Relaxed structures from a DFT study of the gas-phase oxidative addition Ru(acac)2(CO) + HI → RuH(acac)2I(CO); acac: acetylacetonate

They can include metastable forms and fragments. Learned potentials proposed many of the starting structures.

A free molecule (11 C, 15 H, 1 I, 5 O and 1 Ru atoms, singlet), relaxed in ωB97X-D3(BJ):
33
pbc="F F F"
Ru -1.249 -0.334 0.479
C -1.103 -2.486 -3.248
H -0.326 -3.092 -3.731
H -1.357 -1.631 -3.893
H -2.018 -3.084 -3.124
C -0.673 -1.956 -1.902
O -1.576 -1.325 -1.279
C 0.648 -2.194 -1.46
H 1.291 -2.766 -2.127
C 1.209 -1.778 -0.248
C 2.639 -2.136 0.072
H 2.667 -2.701 1.016
H 3.112 -2.726 -0.724
H 3.21 -1.208 0.23
O 0.635 -1.097 0.67
C 0.931 2.893 -1.314
H 1.467 3.758 -0.904
H 1.62 2.272 -1.906
H 0.138 3.242 -1.993
C 0.295 2.045 -0.242
O -0.232 0.967 -0.681
C 0.317 2.479 1.088
H 0.811 3.429 1.287
C -0.223 1.802 2.201
C -0.086 2.417 3.572
H 0.324 1.668 4.265
H 0.55 3.311 3.57
H -1.091 2.687 3.934
O -0.843 0.695 2.187
C -2.759 -1.159 1.18
O -3.683 -1.7 1.589
H -1.368 -1.612 1.43
I -3.277 1.319 0.009

The reactants' complex (11 C, 15 H, 1 I, 5 O and 1 Ru atoms, singlet), relaxed in ωB97X-D3(BJ):
33
pbc="F F F"
Ru -1.396 -0.036 -0.145
C -1.063 2.917 2.998
H -0.369 3.748 3.178
H -1.002 2.205 3.835
H -2.095 3.298 2.968
C -0.765 2.177 1.713
O -1.611 1.276 1.425
C 0.377 2.539 0.972
H 0.984 3.349 1.375
C 0.807 1.968 -0.241
C 2.049 2.514 -0.909
H 1.781 2.894 -1.907
H 2.765 1.691 -1.055
H 2.525 3.317 -0.33
O 0.245 1.016 -0.863
C 1.644 -2.468 1.626
H 2.277 -3.273 1.231
H 2.278 -1.638 1.973
H 1.083 -2.837 2.498
C 0.668 -1.942 0.6
O -0.062 -0.993 1.023
C 0.647 -2.516 -0.684
H 1.355 -3.325 -0.865
C -0.173 -2.145 -1.767
C -0.017 -2.869 -3.085
H 0.739 -3.664 -3.042
H -0.986 -3.301 -3.377
H 0.267 -2.14 -3.859
O -1.063 -1.24 -1.768
C -2.806 -1.068 0.452
O -3.675 -1.72 0.822
I -2.929 1.47 -1.698
H -2.481 0.797 -3.094

An intermediate (11 C, 15 H, 1 I, 5 O and 1 Ru atoms, singlet), relaxed in ωB97X-D3(BJ):
33
pbc="F F F"
Ru 0.825 0.515 -1.013
C 3.513 -2.037 1.204
H 4.379 -1.993 0.527
H 3.413 -3.051 1.612
H 3.704 -1.329 2.026
C 2.278 -1.586 0.461
O 2.388 -0.454 -0.097
C 1.143 -2.423 0.443
H 1.221 -3.373 0.971
C -0.07 -2.153 -0.2
C -1.185 -3.168 -0.147
H -2.076 -2.696 0.296
H -0.914 -4.058 0.435
H -1.449 -3.467 -1.173
O -0.365 -1.103 -0.863
C -1.024 1.683 2.725
H -0.998 0.689 3.197
H -1.971 2.183 2.967
H -0.187 2.265 3.141
C -0.811 1.527 1.238
O 0.237 0.884 0.92
C -1.745 2.083 0.347
H -2.593 2.607 0.788
C -1.713 2.005 -1.058
C -2.835 2.631 -1.853
H -3.6 3.089 -1.213
H -3.298 1.86 -2.486
H -2.412 3.395 -2.523
O -0.822 1.451 -1.773
C 1.27 0.013 -2.761
O 1.499 -0.312 -3.831
I 1.928 3.014 -0.913
H 2.269 1.309 -1.396
